Computed values

GGA-PBE gives monoclinic Al₅Mg [#10] a D(E) averaged from about 0.4 eV below to about 0.4 eV above E_F of 0.385 states/eV per atom.

GGA-PBEsol predicts that Ga substituting for Si in Cr3Si [Pm-3n] (1 in 8) has a D(E) averaged from about 0.4 eV below to about 0.4 eV above E_F of 0.707 states/eV per atom.

vdW-DF-C09 predicts that a neutral O interstitial in KLiTi4O8 [F-43m] (28-atom cell) has a D(E) averaged from about 0.4 eV below to about 0.4 eV above E_F of 0.220 states/eV per atom.

DFT-LDA gives Pb substituting for Zr in ZrTiN2 [R-3m] (25% Pb) a D(E) averaged from about 0.4 eV below to about 0.4 eV above E_F of 0.396 states/eV per atom.

r²SCAN predicts that a neutral As vacancy (site 3 of 4) in In5NAs4 [Cm] (30-atom cell) has a D(E) averaged from about 0.4 eV below to about 0.4 eV above E_F of 0.119 states/eV per atom.

PBE+D3(BJ) predicts that the neutral selenium self-interstitial in hexagonal S₂Se₂TaW [#187] (supercell of 24 atoms) has a D(E) averaged from about 0.4 eV below to about 0.4 eV above E_F of 0.152 states/eV per atom.

r²SCAN predicts that bismuth replacing arsenic in AsCNb₂ MAX phase [#194] (on 1 of 8 sublattice sites) has a D(E) averaged from about 0.4 eV below to about 0.4 eV above E_F of 0.354 states/eV per atom.

DFT-LDA predicts that trigonal C₄Si₃V [#156] has a D(E) averaged from about 0.4 eV below to about 0.4 eV above E_F of 0.287 states/eV per atom, a spin polarization near E_F of 33.32 % and a max. atomic spin moment m_s of 0.796 μB.

r²SCAN predicts that AlNZr₂ MAX phase has a D(E) averaged from about 0.4 eV below to about 0.4 eV above E_F of 0.366 states/eV per atom.

GGA-PBEsol gives CoIr3 [Pm-3m] a D(E) averaged from about 0.4 eV below to about 0.4 eV above E_F of 1.410 states/eV per atom, a G_VRH of 212.7 GPa, a Young's modulus E in the Hill approximation of 533.6 GPa, a mixing energy relative to Ir and Co in the Fm3̄m structure of 36.68 meV atom⁻¹, a polycrystalline Poisson's ratio ν (Hill average) of 0.254 and a v_L (polycrystal) of 5.675 km/s.

DFT-LDA predicts that antimony replacing tin (site 2 of 2) in monoclinic ordered Sn₀.₂Si₀.₃Ge₀.₅ [#8] (on 1 of 6 sublattice sites) has a D(E) averaged from about 0.4 eV below to about 0.4 eV above E_F of 0.143 states/eV per atom.

GGA-PBE gives aluminum replacing germanium (4-fold site) in orthorhombic Be₂CaGe₂ [#67] (on 1 of 12 sublattice sites) a D(E) averaged from about 0.4 eV below to about 0.4 eV above E_F of 0.158 states/eV per atom.